First-principles data

AuIn2/AlN(10-10) by r²SCAN => γ_int 2.04 J m-2
ZrIr3/β-Ga2O3(100) by r²SCAN => γ_int 0.30 J m-2
Rh2Si/Si(001), with O segregated at the interface by r²SCAN => γ_int -0.25 J m-2
MgPd/4H-SiC(0001) by r²SCAN => γ_int 1.83 J m-2